Computed values

rev-vdW-DF2//r²SCAN+rVV10 run on Si(111) surface with all other surface sites capped by H, reaction SiH3Cl(g) → SiH2Cl* + H* (dissociative adsorption) at two neighbouring top atoms (bare Si and bare Si), surface supercell of 1.15 nm² (remark: not checked against measurements) finished: pre-reaction adsorption energy, negative when bound = -0.30 eV, reaction energy relative to the separated reactants = -2.55 eV
r²SCAN+rVV10 run on SiO2(101) surface (α-cristobalite) bearing 4.9 OH/nm² as single silanols, reaction O-H* + SiMe3(OEt) → O-SiMe3* + EtOH (first ligand exchange), surface supercell of 1.63 nm² (remark: not checked against measurements) finished: pre-reaction adsorption energy, negative when bound = -0.87 eV, E_rxn (separated products vs. separated reactants) = -0.43 eV, reaction energy to the adsorbed product state, referenced to the separated reactants, before desorption = -1.32 eV, energy cost of desorbing the gaseous product from the surface = 0.89 eV